Formula & Space group & Theory & Result \\
\hline
InSnCl$_3$ & R3c & r2SCAN+SOC & spin-orbit-induced spin splitting in the valence band 9 meV; conduction-band spin splitting Δ$_c$ 40 meV \\
Ba$_2$SrCaSb$_2$O & Immm & r2SCAN+SOC & spin-orbit-induced spin splitting in the valence band 0.00 meV; valence-band spin-splitting strength α$_v$ 0.00 eV Å; conduction-band spin splitting Δ$_c$ 0.00 meV; conduction-band spin-splitting coefficient α 0.00 eV Å \\
C$_9$H$_{13}$Cl$_3$N$_2$O & P-1 & r2SCAN+SOC & spin-orbit-induced spin splitting in the valence band 0.00 meV; valence-band spin-splitting strength α$_v$ 0.00 eV Å; conduction-band spin splitting Δ$_c$ 0.00 meV; conduction-band spin-splitting coefficient α 0.00 eV Å \\
KCdSbBr$_6$ & P312 & r2SCAN+SOC & spin-orbit-induced spin splitting in the valence band 15 meV; conduction-band spin splitting Δ$_c$ 350 meV \\
C24H32Cl2N8O2Pt & P-1 & r2SCAN+SOC & spin-orbit-induced spin splitting in the valence band 0.00 meV; valence-band spin-splitting strength α$_v$ 0.00 eV Å; conduction-band spin splitting Δ$_c$ 0.00 meV; conduction-band spin-splitting coefficient α 0.00 eV Å \\
Sr3ScP3 & P21/c & r2SCAN+SOC & spin-orbit-induced spin splitting in the valence band 0.00 meV; valence-band spin-splitting strength α$_v$ 0.00 eV Å; conduction-band spin splitting Δ$_c$ 0.00 meV; conduction-band spin-splitting coefficient α 0.00 eV Å \\
Na$_2$TlInSe$_4$ & I-4 & r2SCAN+SOC & spin-orbit-induced spin splitting in the valence band 8 meV; valence-band spin-splitting strength α$_v$ 0.15 eV Å; conduction-band spin splitting Δ$_c$ 0.00 meV \\
CaAg$_2$GeF$_8$ & P2/m & r2SCAN+SOC & spin-orbit-induced spin splitting in the valence band 0.00 meV; valence-band spin-splitting strength α$_v$ 0.00 eV Å; conduction-band spin splitting Δ$_c$ 0.00 meV; conduction-band spin-splitting coefficient α 0.00 eV Å \\
In$_2$S$_3$ & P2$_1$/m & r2SCAN+SOC & spin-orbit-induced spin splitting in the valence band 0.00 meV; valence-band spin-splitting strength α$_v$ 0.00 eV Å; conduction-band spin splitting Δ$_c$ 0.00 meV; conduction-band spin-splitting coefficient α 0.00 eV Å \\
Tl$_2$HfCl$_4$F$_2$ & C2/m & r2SCAN+SOC & spin-orbit-induced spin splitting in the valence band 0.00 meV; valence-band spin-splitting strength α$_v$ 0.00 eV Å; conduction-band spin splitting Δ$_c$ 0.00 meV; conduction-band spin-splitting coefficient α 0.00 eV Å \\
CaAl$_2$SiO$_6$ & C2/c & r2SCAN+SOC & spin-orbit-induced spin splitting in the valence band 0.00 meV; valence-band spin-splitting strength α$_v$ 0.00 eV Å; conduction-band spin splitting Δ$_c$ 0.00 meV; conduction-band spin-splitting coefficient α 0.00 eV Å \\
C$_8$H$_{26}$Br$_6$O$_4$S$_4$Te & P-1 & r2SCAN+SOC & spin-orbit-induced spin splitting in the valence band 0.00 meV; valence-band spin-splitting strength α$_v$ 0.00 eV Å; CB split-off energy 0.52 eV; conduction-band spin splitting Δ$_c$ 0.00 meV; conduction-band spin-splitting coefficient α 0.00 eV Å \\
TlRhCl$_6$ & C2 & r2SCAN+SOC & spin-orbit-induced spin splitting in the valence band 10 meV; conduction-band spin splitting Δ$_c$ 0.00 meV; conduction-band spin-splitting coefficient α 0.05 eV Å \\
BaGeF$_6$ & R-3 & r2SCAN+SOC & spin-orbit-induced spin splitting in the valence band 0.00 meV; valence-band spin-splitting strength α$_v$ 0.00 eV Å; conduction-band spin splitting Δ$_c$ 0.00 meV; conduction-band spin-splitting coefficient α 0.00 eV Å \\
GeAs$_2$Te$_4$ & Pnma & r2SCAN+SOC & spin-orbit-induced spin splitting in the valence band 0.00 meV; valence-band spin-splitting strength α$_v$ 0.00 eV Å; conduction-band spin splitting Δ$_c$ 0.00 meV; conduction-band spin-splitting coefficient α 0.00 eV Å \\
CsIBr$_2$ & R-3m & r2SCAN+SOC & spin-orbit-induced spin splitting in the valence band 0.00 meV; valence-band spin-splitting strength α$_v$ 0.00 eV Å; conduction-band spin splitting Δ$_c$ 0.00 meV; conduction-band spin-splitting coefficient α 0.00 eV Å \\